Computed values

formula  symmetry  system  method  remark  result
amorphous In-Ga oxide (In:Ga = 1:2)  -  O atom (of a hydroxyl; neighbours Ga at 1.87 Å (which has 4 O), Ga at 2.20 Å (5 O), Ga at 2.31 Å (5 O); H at 1.008 Å; 1.01 Å from the defect) at interstitial H (charge +1; as a hydroxyl; nearest metals Ga at 2.2 Å, Ga at 2.4 Å, Ga at 2.7 Å, Ga at 2.7 Å and Ga at 2.8 Å)  LAK on r2SCAN geometries  such values missed their lab check; a learned potential made the glass; includes a lasting rearrangement of the glass; the sign means little, as η is near 1  ¹⁷O NMR quadrupolar coupling parameter C_Q 4.48 MHz; η (EFG) 0.95
7-cation-layer free-standing (100) slab of NaCl-type MgO (Fm-3m)  -  3×3 cell, bare, doped with 1 Be for Mg per 79 Å² cell, dopants in the middle layers  one-shot HSE06 on r2SCAN+rVV10 orbitals and geometries  not checked against measurements  solution energy (taking up wurtzite BeO and giving off rock-salt MgO) 1.754 eV per Be
Mo2C  Pbcn  ζ-Fe2N-type structure, axes a < c < b, in shear on (100) along [001], other stresses relaxed  DFT-r2SCAN  -  shear modulus G at small strain 177 GPa
Pd ad-cluster of 2 atoms on Pt(111)  -  lowest form found, unreacted with the surface  r2SCAN+rVV10  this method missed its lab check; the program warned about an electronic state  energy gain per atom on clustering of isolated adatoms (positive if clustering is favorable) 0.07 eV; E_detach (one atom to an isolated adatom) 0.14 eV; per-atom atomization energy of the supported cluster, to free atoms and the bare surface 3.85 eV
bare (111)B face of InAs reconstructed with 2×2 periodicity  -  reaction SiH4(g) → SiH3* + H* (dissociative adsorption) at two atoms of one trimer (bare As and bare As), 1.92 nm² cell  RPBE//r2SCAN+rVV10  r2SCAN+rVV10 missed its lab check on barriers  transition-state energy relative to the adsorbed state 1.69 eV; ΔE‡ measured from the infinitely separated reactants 1.88 eV; overall barrier height, largest energy difference between any state and a later, higher one 1.88 eV
As2Se3 in the amorphous state  -  one CO2 molecule, at one cell's lowest site, centred 2.37 Å from the nearest atom of the undisturbed glass, closest contact O to As 2.97 Å, at rest  r2SCAN+rVV10  a learned potential made the glass  sum of the net Bader charges of the molecule's atoms -0.10 e; largest bond distance within the molecule 1.171 Å; max. glass-atom displacement 0.92 Å; strain energy E_strain of the host glass 0.18 eV
hydroxylated α-cristobalite SiO2(101) (4.9 OH/nm², single silanols)  -  etch step (*O)SiF3 + FNO(g) → *ONO + SiF4(g) (FNO breaking the last Si-O back bond; once the site has reacted with 2 HF), 1.63 nm² cell  r2SCAN+rVV10  not checked against measurements  initial-state adsorption energy E_ad (negative for binding) -0.57 eV; ΔE (separated reactants → separated products) -0.07 eV; ΔE (separated reactants → adsorbed products) -0.30 eV; energy required to desorb the volatile reaction product 0.23 eV
SiH3CH3(ads) → SiH2CH3(ads) + H(ads) on Si-terminated PtSi(011), axes b < a < c, at an Si precoverage of 15.8 nm⁻²  -  1.58 nm² cell  RPBE//rev-vdW-DF2  the surface itself rearranges; the layer rearranges into a lower form than its reference; an adsorbed state may be short-lived; the search may have missed a lower arrangement of the layer  reverse reaction barrier with respect to separately adsorbed products 1.94 eV
aqueous conversion of [La(SO4)(H2O)8]⁺ (capped square antiprismatic, singlet, ligand bound by 1 sulfuryl O) to [La(SO4)(H2O)7]⁺ (square antiprismatic, singlet, ligand bound by 1 sulfuryl O)  -  balanced by liquid water; ligand, in any protonation state: sulfate  PBE0-D3(BJ)/SMD//B3LYP-D4 with no outer waters  not checked against measurements  standard-state Gibbs free energy change (25 °C) -9.1 kJ mol⁻¹
InSb-I  -  Co interstitial (Co_i)  r2SCAN+rVV10  -  shortest Co–Sb bond length, q = +1 2.64 Å
elementary step Mo(acac)3* → Mo(CH3C(O)CC(CH3)O)(acac)2* + H* on Mo(110) with 11.4 Si nm⁻² preadsorbed  -  1.75 nm² cell, acac: acetylacetonate  harmonic transition-state theory on rev-vdW-DF2  this method missed its lab check on clean surfaces' barriers; may be too fast, as any rise to the separated fragments isn't counted  log10 k_fwd (s⁻¹) at 200 °C 6.5; log10 k_fwd (s⁻¹) at 300 °C 7.7; log10 k_fwd (s⁻¹) at 400 °C 8.6; log10 of the reactive sticking probability at 300 °C -0.2
H-terminated Ge(100)-(2×1) (one H per dimer atom)  -  etch step (*Ge)2(*GeH)Ge(OH) + H2O(g) + NH3(g) → (*Ge)(*GeH)Ge(OH)2 + *GeH + NH3(g) (H2O breaking the Ge-Ge back bond, with NH3 as the proton's relay), 1.28 nm² cell  r2SCAN+rVV10  -  final-state length of the newly formed Ge–O bond 1.79 Å; final-state length of the newly formed Ge–H bond 1.54 Å
amorphous ternary oxide containing indium and gallium in a mole ratio of 1 to 5  -  In atom (bonded to 6 O; 3.66 Å from the defect) at an O vacancy (charge 0; the missing O was bonded to 1 In and 2 Ga; nearest metals Ga at 1.3 Å, Ga at 1.4 Å, In at 2.6 Å, Ga at 3.3 Å and In at 3.7 Å)  DFT-r2SCAN  not checked against measurements; a learned potential made the glass; with the core hole its sign may differ  initial-state indium 1s core-electron binding energy minus its mean value in the film without defects -0.27 eV; initial-state contribution to the In 1s binding energy shift, referenced to the same atom with no defect present 0.04 eV
In2O3 in the amorphous state  -  In atom (bonded to 5 O; 3.52 Å from the defect) at an O vacancy holding one H (charge +1; as H on metal; the missing O was bonded to 4 In; nearest metals In at 2.3 Å, In at 2.4 Å, In at 2.5 Å, In at 2.5 Å and In at 3.0 Å)  DFT-r2SCAN  such values missed their lab check, which had only other elements; a learned potential made the glass  ¹¹⁵In C_Q 171 MHz; η (EFG) 0.75
bare TiN(100)  -  F atom (in F4W; bonded to W, and to Ti of the surface; one of 4 alike) of the adsorbed product of the step WF5* → WF4* + F* (earlier: WF6 dissociates at its bond to F), coverage 0.86 per nm²  r2SCAN ΔSCF on r2SCAN+rVV10 geometries  its lab check passed, but had no case like this; the product may have lower forms  BE(F 1s) relative to the Fermi edge with single-line experimental calibration 685.16 eV
gas-phase reaction of SiCl2(CH3)(N(CH3)2) with HCl giving SiCl3N(CH3)2 and CH4  -  -  PW6B95-D3(BJ)//ωB97X-D3(BJ)  the same calculation in ωB97M-V missed its lab check on activation energies  H(TS) − H(separated reactants) at 298 K on the singlet (S = 0) surface 180.5 kJ mol⁻¹